DFT results

## Ge2SbScTe5 [P3m1], +2% uniaxial strain along [1-100]
GLLB-SC results
direction-averaged hole mass m_h (harmonic mean): 0.141 m₀

## Sb2O3, ultrathin sheet
HSE06 hybrid DFT results
EA: 1.75 eV